At the G0W0 with the Bethe-Salpeter equation (from r2SCAN) level, hexagonal KAs4O6I in P6/mmm shows a lowest direct exciton energy (G0W0+BSE) of 4.61 eV and a computed binding energy of the exciton associated with the optical gap of 0.50 eV. According to G0W0 with the Bethe-Salpeter equation (from r2SCAN), spinel zinc gallate has a lowest direct exciton energy (G0W0+BSE) of 5.00 eV and a computed binding energy of the exciton associated with the optical gap of 0.23 eV. At the G0W0 with the Wannier-Mott model (from r2SCAN) level, MgCdSiSe4 in I-4 shows a lowest direct exciton energy (G0W0+BSE) of 3.39 eV. According to G0W0 with the Bethe-Salpeter equation (from r2SCAN), rhombohedral PbLiBr3 in R3c has a lowest direct exciton energy (G0W0+BSE) of 4.64 eV and a computed binding energy of the exciton associated with the optical gap of 0.65 eV.